Within PBEsol, monoclinic zinc tungstate is found to have an electron effective mass of 1.37 m₀.
Within r²SCAN, Sr4PbS5 (I4/m) (remark: doubtful) is found to have an electron effective mass of 0.46 m₀.
Within r2SCAN+D3(BJ), Na2H16SO12 (P-1) (ε_biax = +2.25% in the (001) plane, all other strains zero) (remark: doubtful: the cell isn't fully relaxed) is found to have an electron effective mass of 0.52 m₀.
Within PBEsol, Cs2NaLi2Br5 (P1) (+3% [100] uniaxial strain, lateral dimensions fixed) is found to have an electron effective mass of 0.37 m₀.
Within PBEsol, rhombohedral Lu6MoO12 (uniaxial [0001] strain of -1%) (remark: doubtful) is found to have an electron effective mass of 2.60 m₀.
Within r²SCAN, tin dioxide (Fd-3m) ([110], [001] shear strain component = +1.5%) is found to have an electron effective mass of 0.34 m₀. Experiment gives unstrained SnO2 (rutile, P42/mnm) an electron mass of 0.24 m_e.
Within r²SCAN, PbCd3S3Te (R3m) is found to have an electron effective mass of 0.18 m₀.
C11H12FIN4O3 (P1) (under 2 GPa pressure) was studied in r2SCAN+D3(BJ) (remark: doubtful: two programs disagree under rVV10), where its electron effective mass equals 1.60 m₀.
Within HSE06, fergusonite lanthanum niobate (C2/c) ([100], [010] shear strain component = +1.5%) is found to have an electron effective mass of 1.13 m₀.
C18H14O2Se2 (P-1) was studied in rVV10 (remark: doubtful), where its electron effective mass equals 1.09 m₀.
Within rVV10, C5FeO5 (C2/c) is found to have an electron effective mass of 4.64 m₀.
Within HSE06+D3, rhombohedral Bi2Te3 (R-3m) (+2.4% uniaxial strain along [0001]) is found to have an electron effective mass of 0.12 m₀. Experimentally, unstrained Bi2Te3 (tetradymite, R-3m) has an electron mass of 0.58 m_e (density-of-states).
Within optPBE-vdW, BaLi4Se3 (Cmcm) is found to have an electron effective mass of 0.63 m₀.
Within rev-vdW-DF2, WMoSSe3 (P21/m) (under 1 GPa pressure) (remark: doubtful) is found to have an electron effective mass of 0.78 m₀.
Within PBEsol, AcInOSe2 (P4/nmm) is found to have an electron effective mass of 0.90 m₀.
C8H10N2 (P21/c) was studied in PBEsol+D3(BJ), where its electron effective mass equals 1.63 m₀.
Within MVS, lutetium oxide (Cmcm) is found to have an electron effective mass of 0.65 m₀.
Within rev-vdW-DF2, SrGaSiH (P3m1) ((10-10) plane strained biaxially by +1.2%) is found to have an electron effective mass of 0.27 m₀.
C18H22As2O4 (P-1) was studied in LDA, where its electron effective mass equals 3.05 m₀.
Within vdW-DF2, Ca4SnSiO8 (Cmmm) is found to have an electron effective mass of 0.45 m₀.
Within vdW-DF2, SiC2N4 (Pn-3m) (ε_biax = +3% in the (001) plane, all other strains zero) is found to have an electron effective mass of 0.88 m₀.
In3GaAl2As6 (C222) was studied in r²SCAN, where its electron effective mass equals 0.06 m₀.
magnesium metasilicate post-perovskite (Cmcm) was studied in PBEsol, where its electron effective mass equals 0.38 m₀.
C14H24Pb2 (C2/m) was studied in rVV10, where its electron effective mass equals 1.00 m₀.
Within LDA, Ga2STe2 (Imm2) is found to have an electron effective mass of 0.15 m₀.
SrBi2O4 (C2/m) (at 3 GPa) was studied in LDA, where its electron effective mass equals 0.43 m₀.
SnH3Br (Cmc21) was studied in r2SCAN-L, where its electron effective mass equals 0.51 m₀.
Within LDA, C38H40Cl6N6O2S2 (P-1) (under 0.5 GPa pressure) (remark: doubtful: the cell isn't fully relaxed) is found to have an electron effective mass of 0.80 m₀.
Within LDA, C7H4BrNS (P21) is found to have an electron effective mass of 2.72 m₀.
zirconium molybdate (P-3m1) (uniaxial [11-20] strain of +1%) was studied in r2SCAN+rVV10 (remark: doubtful: the cells may differ in a second way, such as a distortion that only some of them made, so their differences needn't come from the stated change), where its electron effective mass equals 1.03 m₀.
C8H8N2O2 (C2/c) (under 3 GPa pressure) was studied in TASK, where its electron effective mass equals 1.70 m₀.
Mg2RuH6 (Fm-3m) was studied in PBEsol, where its electron effective mass equals 0.69 m₀.